{"compound": "zincblende boron phosphide", "space_group": "F-43m", "system": "+3% [001]/[110] shear strain", "method": "r2SCAN", "computed VBM–CBM gap [eV]": 1.26, "measured": "unstrained BP (adamantine, F-43m): band gap 2.0 eV (300 K)"}
{"compound": "PCl3 (phosphorus trichloride)", "space_group": "P-1", "method": "GW (G0W0 from PBE)", "computed VBM–CBM gap [eV]": 5.77}